Simulation summary

Compound  Symmetry  Case  Functional  Remark  Result
Nb6NiCu  I4/mmm  (100) surface, 4.6 Å film  HISS  -  calculated band-gap energy 0.0 eV
monoclinic BiCaSbO4  Cm  -  r2SCAN  -  average electron effective mass 0.65 mₑ
orthorhombic Ga3FeMg2 (010)  Cmcm  8.5 Å thick film  r2SCAN  -  DOS within ~0.2 eV of EF 0.435 states/eV per atom; highest spin magnetic moment among all atomic sites 2.751 μB
rhombohedral AuBa2O2I  R-3m  -  PBEsol  -  elastic stiffness coefficient c33 64.90 GPa; elastic stiffness coefficient c44 12.12 GPa; Voigt-Reuss-Hill Poisson ratio ν_VRH 0.355; polycrystalline longitudinal elastic wave velocity vl 3.122 km/s; polycrystalline transverse sound velocity 1.480 km/s; ΘD (elastic) 163.7 K
hexagonal Ir2Mg4GeSi  P-6m2  -  HSE06  -  DOS within ~0.2 eV of EF 0.207 states/eV per atom
tetragonal Sr3SiO5  P4/ncc  Re on the Sr site (Re(Sr)) (6-fold site), substituted fraction x = 1/12  HSE06  -  calculated max. energy gap near EF 2.616 eV; calculated energy of the lowest unoccupied state relative to the highest occupied state 2.616 eV; M_tot per cell 5 μB
monoclinic In3Sc2YN6  Cm  neutral Sc vacancy (V(Sc)) (site 1 of 2), vs. pure elements, 24 atoms/cell  PBEsol  doubtful  formation energy E_f 9.0 eV
rhombohedral In2Ni2Mg3 (11-20)  R-3m  11.2 Å thick film  LDA  -  DOS within ~0.2 eV of EF 0.454 states/eV per atom
tetragonal Pt3Co2 (110)  I4/mmm  5.7 Å thick film  PBEsol  -  workfunction 5.4 eV
tetragonal Zn2Pd2Ca  P4/mbm  Ag on the Pd site (Ag(Pd)), substituted fraction x = 1/12  PET-OMat-S (machine-learned potential)  -  substitutional energy 1.1 eV
orthorhombic GaAlPt4  Pmc2_1  -  r2SCAN  -  calculated band-gap energy 0.0 eV
tetragonal InPdTiMg  P4mm  -  r2SCAN+rVV10  -  E_f -0.4 eV/atom
orthorhombic GaZn3Cu (100)  Cmcm  8.6 Å thick film  HSE06  -  calculated band-gap energy 0.0 eV
monoclinic ZrSi2  C2/c  Ni on the Si site (Ni(Si)) (next to 2 Si and 6 Zr), substituted fraction x = 1/20  HSE06  -  substitutional energy 0.3 eV
Ta4Pt4Si3Ge  Pm  -  PBEsol  -  DOS within ~0.4 eV of EF 0.509 states/eV per atom; energy of mixing ΔE_mix (reference states: TaPtSi and TaPtGe, both in space group Pnma) -3.289 meV per atom
Cs2TaBr2I4  C2/m  K substituting for Cs, 1 in 8  r2SCAN+D3(BJ)  -  substitutional energy 0.5 eV
rhombohedral Ag3Rb3As2  R-3m  -  PET-MAD-S 1.6+D3(BJ) (machine-learned potential)  -  bulk modulus 26 GPa
trigonal Al3Cu2NiZr3  P31m  neutral interstitial Cu (Cu(i)), 27-site supercell  PBEsol  -  DOS within ~0.4 eV of EF 0.568 states/eV per atom
rhombohedral Y4N3 (11-20)  R-3m  5.2 Å thick film  PBEsol  -  workfunction 2.7 eV
tetragonal NiCo2 (110)  I4/mmm  6.9 Å thick film  MEAM (force field)  -  surface energy σ 2.0 J m⁻²
hexagonal CrV5 (10-10)  P6_3/mmc  4.3 Å thick film  r2SCAN  -  mean distance to the closest neighbouring atom 2.261 Å; z_max − z_min of the slab's atomic positions 2.499 Å; shortest nearest-neighbor distance 2.117 Å
orthorhombic NiCo3Si2  Pmn2_1  neutral Co-on-Si antisite defect (Co(Si)) (next to 7 Co and 3 Ni), vs. pure elements, 24 atoms/cell  PET-OMat-S (machine-learned potential)  -  formation energy E_f 2.0 eV
orthorhombic HgCd2O3 (010)  Imm2  16.2 Å thick film  HISS+SOC  -  calculated band-gap energy 1.3 eV
trigonal Nb2TiK3O9  P-3m1  neutral K vacancy (V(K)) (site 1 of 2), vs. pure elements, 30 atoms/cell  MACE-MPA-0 (machine-learned potential)  -  formation energy E_f 4.5 eV